When a H interstitial defect in TiPdO4 in I4_1md, no. 109 (chemical potentials set by the host's decomposition products) is calculated with r²SCAN with HSE06 band edges (remark: further charges may be stable), the defect formation energy at the valence band maximum (q = +1) is -1.17 eV.

When N on O's site next to Ta on Sn's site in rutile SnO2 in P42/mnm is calculated with PBE0 (remark: N_O–Ta_Sn(+6) may not be converged; the host may rearrange around N_O–Ta_Sn(+6); N_O(+5) can rearrange into a lower defect; N_O(+5) may not be converged; the host may rearrange around N_O(+5)), the pair binding energy (positive = bound) for N_O[+5] + Ta_Sn[+1] → (N_O-Ta_Sn)[+6] is -0.51 eV.

We ran r²SCAN+rVV10 on a (10-10) slab of cadmium sulphide in P6_3mc, no. 186 (CdS-terminated, with CdS beneath, from the bulk band edges) and found that its IP is 6.6 eV. Measurements on CdS (phase not stated) find an ionisation energy of 7.26 eV (photothreshold).

When N on O's site in AlGeO3 in P-31m is calculated with r²SCAN with HSE06 band edges, the acceptor ionization energy (0/-1) is 2.44 eV and the (0/-1) thermodynamic transition level below the conduction band edge is 2.59 eV.